First-principles data

formula & space group & case & theory & remark & surface energy per unit area [J/m^2] \\
\hline
Zn4SSe2Te & P3m1 & (11-20) surface, 10.0 Å film & DFT-LDA & doubtful: it includes the strain energy of another functional's geometry & 0.43 \\
ordered Hf$_{0.5}$Ti$_{0.5}$N(100) surface & P4/nmm & 7.8-Å-thick slab & DFT (PBE) & - & 2.58 \\
ordered Sc$_{0.5}$In$_{0.5}$N(11$\bar{2}$0) surface & R$\bar{3}$m & 8.2-Å-thick slab & r²SCAN+D3(BJ) & - & 2.65 \\
InGaNAs(11$\bar{2}$0) surface & R3m & 7.6-Å-thick slab & DFT (PBE) & - & 0.52 \\
rock-salt TiN & Fm-3m & (110) surface, 8.9 Å film & DFT-LDA & doubtful: it includes the strain energy of another functional's geometry & 3.19 \\
iridium platinum silicide (IrPtSi$_2$) & Pmc2$_1$ & (010)-oriented surface, 6.0-Å-thick slab & DFT (PBEsol) & - & 2.22 \\
gallium selenide (Ga$_2$Se$_3$) & P6$_1$22 & (0001)-oriented surface, 9.6-Å-thick slab & DFT (PBEsol) & - & 0.16 \\
molybdenum iron boride (MoFe$_2$B$_4$) & Immm & (001)-oriented surface, 12.5-Å-thick slab & DFT-LDA & doubtful: it includes the strain energy of another functional's geometry & 3.18 \\